Calculated properties

low-density a-InGaZnO4 (ρ = 4.75 g/cm³), O vacancy holding one H (charge 0; as H on metal; the missing O was bonded to 2 In and 1 Ga; nearest metals Ga at 1.8 Å, In at 2.0 Å, In at 3.0 Å, Zn at 3.1 Å and In at 3.8 Å) by HSE06 on r2SCAN geometries (remark: not checked against measurements; a learned potential made the glass; this form is never the stable one in HSE06) → In, Ga and H hyperfine-induced ESR width (SD of the full spectrum about its centre) 696.4 mT, root-mean-square width of the entire electron spin resonance spectrum arising from indium, gallium and hydrogen hyperfine interactions (neglecting the nucleus that broadens it most) 1.9 mT, unpaired-spin participation ratio relative to the cell size (about 170 atoms) 0.017
a-InGaZnO (In:Ga:Zn = 1:1:2), O vacancy (charge +1; the missing O was bonded to 1 In, 1 Ga and 2 Zn; nearest metals Ga at 1.7 Å, Zn at 2.2 Å, In at 2.4 Å, Zn at 2.9 Å and Ga at 3.2 Å) by r²SCAN (remark: not checked against measurements; a learned potential made the glass; this form is never the stable one in HSE06) → In, Ga and H hyperfine-induced ESR width (SD of the full spectrum about its centre) 63.4 mT, root-mean-square width of the entire electron spin resonance spectrum arising from indium, gallium and hydrogen hyperfine interactions (neglecting the nucleus that broadens it most) 10.2 mT, unpaired-spin participation ratio relative to the cell size (about 160 atoms) 0.045
a-InGaZnO (In:Ga:Zn = 1:3:6), O vacancy (charge +1; the missing O was bonded to 1 Ga and 3 Zn; nearest metals Zn at 1.8 Å, Ga at 1.8 Å, Zn at 2.4 Å, Zn at 2.7 Å and Zn at 3.3 Å) by HSE06 on r2SCAN geometries (remark: not checked against measurements; a learned potential made the glass; this form is never the stable one in HSE06) → In, Ga and H hyperfine-induced ESR width (SD of the full spectrum about its centre) 57.5 mT, root-mean-square width of the entire electron spin resonance spectrum arising from indium, gallium and hydrogen hyperfine interactions (neglecting the nucleus that broadens it most) 3.0 mT, unpaired-spin participation ratio relative to the cell size (about 150 atoms) 0.044
amorphous In-Ga-Zn oxide (In:Ga:Zn = 1:4:1), O vacancy holding two H (charge +1; as H2; the missing O was bonded to 3 Ga; nearest metals Ga at 1.9 Å, Ga at 2.4 Å, Ga at 2.8 Å, Ga at 3.0 Å and Ga at 3.2 Å) by HSE06 on r2SCAN geometries (remark: not checked against measurements; a learned potential made the glass; this form is never the stable one in HSE06) → In, Ga and H hyperfine-induced ESR width (SD of the full spectrum about its centre) 141.8 mT, root-mean-square width of the entire electron spin resonance spectrum arising from indium, gallium and hydrogen hyperfine interactions (neglecting the nucleus that broadens it most) 10.6 mT, unpaired-spin participation ratio relative to the cell size (about 170 atoms) 0.021
indium gallium oxide (amorphous, 1 In per 2 Ga), O vacancy (charge +1; the missing O was bonded to 1 In and 2 Ga; nearest metals Ga at 1.5 Å, Ga at 2.1 Å, In at 2.2 Å, Ga at 3.4 Å and Ga at 3.4 Å) by r²SCAN (remark: not checked against measurements; a learned potential made the glass; this form is never the stable one in HSE06) → In, Ga and H hyperfine-induced ESR width (SD of the full spectrum about its centre) 166.1 mT, root-mean-square width of the entire electron spin resonance spectrum arising from indium, gallium and hydrogen hyperfine interactions (neglecting the nucleus that broadens it most) 31.1 mT, unpaired-spin participation ratio relative to the cell size (about 180 atoms) 0.048
a-InGaZnO (In:Ga:Zn = 1:2:1), O vacancy holding one H (charge 0; as H on metal; the missing O was bonded to 1 In and 2 Zn; nearest metals Zn at 1.8 Å, Zn at 1.8 Å, In at 2.6 Å, Ga at 3.3 Å and Ga at 3.7 Å) by HSE06 on r2SCAN geometries (remark: not checked against measurements; a learned potential made the glass; this form is never the stable one in HSE06) → In, Ga and H hyperfine-induced ESR width (SD of the full spectrum about its centre) 861.8 mT, root-mean-square width of the entire electron spin resonance spectrum arising from indium, gallium and hydrogen hyperfine interactions (neglecting the nucleus that broadens it most) 7.3 mT, unpaired-spin participation ratio relative to the cell size (about 170 atoms) 0.023
amorphous In-Ga-Zn oxide (In:Ga:Zn = 2:1:1), O vacancy (charge +1; the missing O was bonded to 1 In, 1 Ga and 1 Zn; nearest metals Ga at 1.8 Å, In at 2.3 Å, Zn at 2.6 Å, Ga at 3.4 Å and Zn at 3.5 Å) by HSE06 on r2SCAN geometries (remark: not checked against measurements; a learned potential made the glass; it may ionize in a larger cell; this form is never the stable one in HSE06) → In, Ga and H hyperfine-induced ESR width (SD of the full spectrum about its centre) 93.2 mT, root-mean-square width of the entire electron spin resonance spectrum arising from indium, gallium and hydrogen hyperfine interactions (neglecting the nucleus that broadens it most) 56.0 mT, unpaired-spin participation ratio relative to the cell size (about 170 atoms) 0.038
gallium zinc oxide (amorphous, 5 Ga per 1 Zn), O vacancy (charge +1; the missing O was bonded to 3 Ga; nearest metals Ga at 1.7 Å, Ga at 1.7 Å, Ga at 1.9 Å, Ga at 3.2 Å and Zn at 3.3 Å) by HSE06 on r2SCAN geometries (remark: not checked against measurements; a learned potential made the glass; this form is never the stable one in HSE06) → In, Ga and H hyperfine-induced ESR width (SD of the full spectrum about its centre) 73.8 mT, root-mean-square width of the entire electron spin resonance spectrum arising from indium, gallium and hydrogen hyperfine interactions (neglecting the nucleus that broadens it most) 24.9 mT, unpaired-spin participation ratio relative to the cell size (about 170 atoms) 0.040
indium zinc oxide (amorphous, 5 In per 1 Zn), O vacancy (charge +1; the missing O was bonded to 3 In; nearest metals In at 1.9 Å, In at 2.0 Å, In at 2.1 Å, In at 3.5 Å and In at 3.8 Å) by LAK on r2SCAN geometries (remark: not checked against measurements; a learned potential made the glass; it may ionize in a larger cell; this form is never the stable one in HSE06) → In, Ga and H hyperfine-induced ESR width (SD of the full spectrum about its centre) 170.8 mT, root-mean-square width of the entire electron spin resonance spectrum arising from indium, gallium and hydrogen hyperfine interactions (neglecting the nucleus that broadens it most) 106.7 mT, unpaired-spin participation ratio relative to the cell size (about 170 atoms) 0.103
a-InGaZnO (In:Ga:Zn = 4:2:3), O vacancy (charge +1; the missing O was bonded to 1 In, 1 Ga and 2 Zn; nearest metals Ga at 1.9 Å, Zn at 2.2 Å, Zn at 2.2 Å, In at 2.9 Å and Ga at 3.2 Å) by LAK on r2SCAN geometries (remark: not checked against measurements; a learned potential made the glass; this form is never the stable one in HSE06) → In, Ga and H hyperfine-induced ESR width (SD of the full spectrum about its centre) 52.7 mT, root-mean-square width of the entire electron spin resonance spectrum arising from indium, gallium and hydrogen hyperfine interactions (neglecting the nucleus that broadens it most) 7.8 mT, unpaired-spin participation ratio relative to the cell size (about 170 atoms) 0.054
gallium zinc oxide (amorphous, 1 Ga per 2 Zn), interstitial H (charge 0; as H on metal; nearest metals Zn at 1.7 Å, Ga at 1.9 Å, Ga at 2.7 Å, Zn at 2.9 Å and Ga at 2.9 Å) by HSE06 on r2SCAN geometries (remark: not checked against measurements; a learned potential made the glass; the structure isn't a minimum in HSE06; this form is never the stable one in HSE06) → In, Ga and H hyperfine-induced ESR width (SD of the full spectrum about its centre) 17.9 mT, root-mean-square width of the entire electron spin resonance spectrum arising from indium, gallium and hydrogen hyperfine interactions (neglecting the nucleus that broadens it most) 6.0 mT, unpaired-spin participation ratio relative to the cell size (about 160 atoms) 0.032
indium zinc oxide (amorphous, 1 In per 3 Zn), O vacancy (charge +1; the missing O was bonded to 1 In and 3 Zn; nearest metals In at 1.9 Å, Zn at 2.0 Å, Zn at 2.1 Å, Zn at 2.3 Å and Zn at 3.4 Å) by HSE06 on r2SCAN geometries (remark: not checked against measurements; a learned potential made the glass; it may ionize in a larger cell; this form is never the stable one in HSE06) → In, Ga and H hyperfine-induced ESR width (SD of the full spectrum about its centre) 353.6 mT, root-mean-square width of the entire electron spin resonance spectrum arising from indium, gallium and hydrogen hyperfine interactions (neglecting the nucleus that broadens it most) 14.8 mT, unpaired-spin participation ratio relative to the cell size (about 150 atoms) 0.049
a-InGaZnO (In:Ga:Zn = 2:3:1), O vacancy (charge +1; the missing O was bonded to 2 In and 1 Ga; nearest metals In at 1.7 Å, Ga at 1.8 Å, In at 2.5 Å, Ga at 2.9 Å and Zn at 3.0 Å) by LAK on r2SCAN geometries (remark: not checked against measurements; a learned potential made the glass; this form is never the stable one in HSE06) → In, Ga and H hyperfine-induced ESR width (SD of the full spectrum about its centre) 213.6 mT, root-mean-square width of the entire electron spin resonance spectrum arising from indium, gallium and hydrogen hyperfine interactions (neglecting the nucleus that broadens it most) 29.2 mT, unpaired-spin participation ratio relative to the cell size (about 170 atoms) 0.053
indium gallium oxide (amorphous, 2 In per 1 Ga), O vacancy (charge +1; the missing O was bonded to 4 In; nearest metals In at 2.1 Å, In at 2.2 Å, In at 2.3 Å, In at 2.7 Å and Ga at 3.6 Å) by LAK on r2SCAN geometries (remark: not checked against measurements; a learned potential made the glass; this form is never the stable one in HSE06) → In, Ga and H hyperfine-induced ESR width (SD of the full spectrum about its centre) 227.6 mT, root-mean-square width of the entire electron spin resonance spectrum arising from indium, gallium and hydrogen hyperfine interactions (neglecting the nucleus that broadens it most) 112.3 mT, unpaired-spin participation ratio relative to the cell size (about 180 atoms) 0.055
indium zinc oxide (amorphous, 1 In per 2 Zn), interstitial H (charge 0; as H on metal; nearest metals Zn at 1.8 Å, Zn at 1.8 Å, Zn at 1.9 Å, Zn at 2.8 Å and In at 3.2 Å) by HSE06 on r2SCAN geometries (remark: not checked against measurements; a learned potential made the glass; this form is never the stable one in HSE06) → In, Ga and H hyperfine-induced ESR width (SD of the full spectrum about its centre) 16.5 mT, root-mean-square width of the entire electron spin resonance spectrum arising from indium, gallium and hydrogen hyperfine interactions (neglecting the nucleus that broadens it most) 6.5 mT, unpaired-spin participation ratio relative to the cell size (about 160 atoms) 0.051
gallium zinc oxide (amorphous, 1 Ga per 1 Zn), O vacancy holding one H (charge 0; as H on metal; the missing O was bonded to 2 Ga and 1 Zn; nearest metals Ga at 1.9 Å, Ga at 1.9 Å, Zn at 2.0 Å, Ga at 3.6 Å and Ga at 3.6 Å) by LAK on r2SCAN geometries (remark: not checked against measurements; a learned potential made the glass; it may ionize in a larger cell; this form is never the stable one in HSE06) → In, Ga and H hyperfine-induced ESR width (SD of the full spectrum about its centre) 148.9 mT, root-mean-square width of the entire electron spin resonance spectrum arising from indium, gallium and hydrogen hyperfine interactions (neglecting the nucleus that broadens it most) 22.0 mT, unpaired-spin participation ratio relative to the cell size (about 160 atoms) 0.028